{"compound": "bare Si(001)-2×1 surface", "system": "reaction Si3H8(g) → SiH(SiH3)2* + H* (dissociative adsorption) at the two atoms of one dimer (bare Si and bare Si), 2.36 nm² supercell", "method": "transition-state theory on rev-vdW-DF2//r²SCAN+rVV10", "remark": "r2SCAN+rVV10 missed its lab check on barriers", "log10 of the rate constant of crossing the barrier in s⁻¹ (from the adsorbed state, 800 °C)": 10.9, "log10 of the rate constant of crossing the barrier in s⁻¹ (from the adsorbed state, 1000 °C)": 11.2}
{"compound": "α-cristobalite SiO2(101) with 4.9 single silanols per nm²", "system": "reaction O-H* + SiH3(NSi2H6) → O-SiH2(NSi2H6)* + H2 (first ligand exchange), 1.63 nm² cell", "method": "transition-state theory on r²SCAN+rVV10", "remark": "this method missed its lab check on barriers", "log10 of the rate constant of crossing the barrier in s⁻¹ (from the adsorbed state, 300 °C)": -0.9, "log10 of the rate constant of crossing the barrier in s⁻¹ (from the adsorbed state, 400 °C)": 0.8}